## LaB2C2 (space group I4/mcm)
DFT (r2SCAN) results
theoretical density: 5.271 g/cm3
mean nearest-neighbour (NN) spacing: 1.795 Å
a: 5.389 Å
c: 8.009 Å
mean La-site bond distance (CN = 16): 2.869 Å

## RhCd₂ (space group P4/mmm, #123)
DFT (r2SCAN) results
theoretical density: 8.763 g/cm3
mean nearest-neighbour (NN) spacing: 2.724 Å
a: 4.527 Å
c: 3.031 Å
average distance from Cd to its 4 nearest neighbors: 2.724 Å

## SrPtAs (space group I4₁md, #109)
DFT (r2SCAN) results
theoretical density: 8.531 g/cm3
mean nearest-neighbour (NN) spacing: 2.748 Å
a: 4.320 Å
c: 14.92 Å
shortest Pt–X distance (X any atom): 2.483 Å

## HfSn₃O₈ (space group P2/m, #10)
DFT (r2SCAN) results
theoretical density: 7.504 g/cm3
mean nearest-neighbour (NN) spacing: 2.063 Å
a: 4.786 Å
lattice parameter b: 3.202 Å
c: 9.569 Å
β (conventional cell): 90.21 degrees

## HfSi₃C₄ (space group Amm2, #38)
DFT (r2SCAN) results
theoretical density: 5.505 g/cm3
mean nearest-neighbour (NN) spacing: 1.919 Å
a: 3.191 Å
lattice parameter b: 6.466 Å
c: 9.087 Å
mean Hf-site bond distance (CN = 4): 2.090 Å

## RbKTe (space group P4/nmm, #129)
DFT (r2SCAN) results
theoretical density: 3.128 g/cm3
mean nearest-neighbour (NN) spacing: 3.529 Å
a: 5.417 Å
c: 9.123 Å
mean K-site bond distance (CN = 4): 3.475 Å

## ordered BaCaSi₀.₅Ge₀.₅Se₄ (space group Pm, #6)
hybrid DFT (HSE06) results
theoretical density: 4.476 g/cm3
mean nearest-neighbour (NN) spacing: 2.523 Å
a: 6.924 Å
lattice parameter b: 7.047 Å
c: 8.669 Å
β (conventional cell): 107.5 degrees

## Zr₂Mo₃Ir (space group R3̄m, #166)
DFT (r2SCAN) results
theoretical density: 10.32 g/cm3
mean nearest-neighbour (NN) spacing: 2.774 Å
a: 5.206 Å
c: 13.62 Å
mean Mo-site bond distance (CN = 6): 2.643 Å

## ZrHfTiO (space group Immm)
DFT (r2SCAN) results
theoretical density: 8.628 g/cm3
mean nearest-neighbour (NN) spacing: 2.187 Å
a: 4.784 Å
lattice parameter b: 6.183 Å
c: 8.682 Å
average distance from Ti to its 2 nearest neighbors: 2.075 Å

## CuCdI₃ (space group C2/m, #12)
rVV10 results
theoretical density: 5.485 g/cm3
mean nearest-neighbour (NN) spacing: 2.756 Å
a: 18.67 Å
lattice parameter b: 4.328 Å
c: 8.550 Å
β (conventional cell): 102.6 degrees

## BaBi₂S₃O₃ (space group Cm, #8)
hybrid DFT (HSE06) results
theoretical density: 5.897 g/cm3
mean nearest-neighbour (NN) spacing: 2.314 Å
a: 6.244 Å
lattice parameter b: 10.22 Å
c: 6.190 Å
β (conventional cell): 94.21 degrees

## Sr₄PbSe₅ (space group I4/m, #87)
DFT (r2SCAN) results
theoretical density: 5.164 g/cm3
mean nearest-neighbour (NN) spacing: 3.120 Å
a: 9.901 Å
c: 6.249 Å
mean Se-site bond distance (CN = 6): 3.129 Å